Calculations on Al,H-codoped polar orthorhombic ZrO$_{2}$ (Pca2₁) with Al on 6.25% of cation sites and H on 3.12% of anion sites (σ = 0, Zr$_{30}$Al$_{2}$O$_{62}$H$_{2}$ SQS (one configuration), lowest path found for P reversal of 32 f.u., no constraint on the path) with r²SCAN+rVV10 (remark: not checked against measurements) yield a switching barrier of 36.5 meV per formula unit.
Calculations on Al$_{2}$O$_{3}$ (amorphous, initially bare) after 2-for-1 substitution of Br for O at 2.7 O sites per square nanometer (simulation cell with a 1.11 nm² cross-section parallel to the surface) with r²SCAN+rVV10 (remark: a rebuilt layer, which a real surface needn't reach; one patch of a glass that a learned potential made) yield a shift of the vacuum level from the unmodified surface (against the potential deep in the slab) of 0.66 eV.
Calculations on a pair made of Ga substituting for In and interstitial F in bixbyite diindium trioxide [Ia$\bar{3}$] (defect charge 0, S = 1/2, In position (6 × O, d$_{avg}$ = 2.18 Å), ~C1 point symmetry) with HSE yield a net spin on all the F atoms of 0.05 electrons, a net spin on all the Ga atoms of -0.01 electrons, a net spin on all the In atoms of -0.01 electrons and a net spin on all the O atoms of 0.97 electrons.
With HSE, we obtain for an O vacancy near the interface of Al2O3 on As-terminated In0.5Ga0.5As(001) (5.2 Å into the amorphous Al2O3 from interface 1, the upper As-terminated (001) face of In0.5Ga0.5As against Al2O3, at a site bonded to 3 Al) (remark: one site in one model) a net spin moment (charge state +2) of 0.00 μB and a shortest distance across the vacancy, Al-Al (charge state +2) of 3.14 Å.
With rev-vdW-DF2, we obtain for the reaction Ru(PhEt)(chd)* → Ru(cyclo[C(CH2CH2)CHCHCHCHCH])(chd)* + H* on Ru(10-15) precovered with 5.9 CO per nm² (1.69 nm² cell, PhEt: ethylbenzene, chd: 1,3-cyclohexadiene) (remark: this method missed its lab check on clean surfaces' barriers) an energy of the transition state relative to the gas-phase reactant of -3.72 eV and an energy of the transition state less that on the clean surface, both relative to the gas of 1.31 eV.
With r²SCAN+rVV10, we obtain for a 2-atom Fe cluster on TiN(111), with a full layer of F in the places of the next N (lowest form found, unreacted with the surface) (remark: this method missed its lab check; rests on an intact structure that is metastable against reacting with the surface; an idealized termination) a binding energy per atom against isolated adatoms (positive if bound) of 0.61 eV, an energy to detach one atom as an isolated adatom of 1.21 eV, an energy per atom relative to the bulk metal of 3.70 eV and a binding energy per atom against free atoms (positive if bound) of 1.19 eV.
With HSE, we obtain for an As vacancy with added F near the interface of Al2O3 on Ga-terminated GaAs(001) (1.7 Å into the GaAs from interface 1, the upper cation-terminated (001) face of GaAs against Al2O3) (remark: one site in one model; the defect moves or rebonds away from this site; includes a wider rearrangement of the stack; its depth differs with its charge; not checked against measurements) a binding energy (positive if bound) relative to interstitial F 8.4 Å into the GaAs (Fermi level at the CBM of GaAs) of 1.43 eV.
With ωB97M-V/SMD//B3LYP-D4, we obtain for the second intermediate in the aqueous cleavage of the Si-N bond of Si(CH2SiH3)(OH)2-NHSiH3 (a cluster model of SiCN) by water (helped by NH3) (3 further explicit waters, etchant at 1 mol/L, associative path; at this point: adduct) a Si-N Wiberg bond order (bond to the leaving group) of 0.31, an intrinsic atomic orbital charge on the central Si of 1.75 e and an intrinsic atomic orbital charge on the leaving N of -0.94 e.
Calculations on a pair made of Na substituting for Cu and interstitial H in red copper oxide (Cu$_{2}$O) [Pn$\bar{3}$m] (charge +1, atom: O with 1 H at 0.98 Å, 3 Cu at 1.90 to 1.96 Å and 1 Na at 2.32 Å, 1.0 Å from the defect) with PBEsol ΔSCF on r²SCAN geometries (remark: such values missed their lab check) yield a core-level O 1s binding-energy shift (relative to the perfect crystal) of 2.10 eV.
Calculations on a surface O atom (bonded to 2 Hf, and to Hf of the adsorbate; 0.2 Å below the adsorbate-free surface's top heavy atom) beside the adsorbed product of the step O-H* + O-Hf(C5H5)(NMe2)2* → (O)2Hf(C5H5)(NMe2)* + HNMe2 (earlier: HfCp(NMe2)3 binds at O-H and loses NMe2 as HNMe2) on hydroxylated monoclinic HfO$_{2}$(001) surface (7.6 bridging OH/nm²) (surface coverage 0.95 nm⁻²) with r²SCAN+rVV10 (remark: the product may have lower forms) yield a shortest bond length O-Hf of 2.13 Å, a longest bond length O-Hf of 2.15 Å and a bond length O-Hf (to the adsorbate) of 2.00 Å.
Calculations on a HfS$_{2}$-supported HfSSe layer (S-Hf-Se bottom to top) in AbC BcA registry (stacking sequence read from the bottom up, capital letters denote anions, lattice-matched by strain) with rev-vdW-DF2 (remark: not checked against measurements; sensitive to the choice of valence shells) yield an energy relative to AbC AbC stacking of 26.33 meV per unit cell and an interlayer spacing between the facing atomic planes of 3.093 Å.
Calculations on a pair made of C substituting for O and the O vacancy in monoclinic gallium sesquioxide (on O bonded to 3 Ga at 1.91 Å on average and O bonded to 4 Ga at 2.01 Å on average, magnetization 1 μB per cell at charge +1 and 0 μB per cell at charge 0, not the lowest-energy form at charge +1) with DD-r²SCAN (remark: one charge is never the lowest (negative U); such barriers missed their lab check, and real ones can be far lower) yield a classical capture barrier from the configuration-coordinate curves (electron capture at charge +1) of 0.16 eV and a Marcus capture barrier (electron capture at charge +1) of 0.18 eV.
With GGA-PBEsol, we obtain for Ag solute at the Σ3 (112)[1$\bar{1}$0] STGB in fcc Ir (1 solute atom per 0.72 nm²) (remark: the same calculation in r2SCAN missed its lab check) a segregation energy from a substitutional site in bulk Ir (negative if bound) (most stable site) of -0.44 eV.
With HSE06 on r²SCAN geometries, we obtain for an O atom (bonded to 1 In, 1 Ga and 1 Zn; 2.93 Å from the defect) at an O vacancy holding one H (charge +1; as H on metal; the missing O was bonded to 1 In, 1 Ga and 2 Zn; nearest metals In at 2.0 Å, Zn at 2.1 Å, Zn at 2.3 Å, Ga at 2.5 Å and In at 3.6 Å) in amorphous In-Ga-Zn oxide (In:Ga:Zn = 3:2:1) (remark: such values missed their lab check; a learned potential made the glass; includes a lasting rearrangement of the glass) a quadrupole coupling C_Q of ¹⁷O of 4.61 MHz.
Calculations on V on Zr's site at the coherent twin boundary through the cations on (111) in zirconium(III) nitride (ZrN) [Fm$\bar{3}$m] with r²SCAN yield a Bader charge of V (on the site nearest the fault plane) of 1.27 e, a distance from V to its nearest atom (on the site nearest the fault plane) of 2.301 Å, a Bader charge of V (far from the fault) of 1.44 e, a distance from V to its nearest atom (far from the fault) of 2.257 Å and a relaxation volume (far from the fault) of -4.1 Å³.
With PBE0-D3(BJ)//ωB97X-D3(BJ), we obtain for the gas-phase ion-pair formation e⁻ + Co(CO)2(NO)(SMe2) → Co(CO)2(SMe2)⁺ + NO⁻ + e⁻ (remark: not checked against measurements) a thermochemical threshold energy at 0 K of 7.80 eV.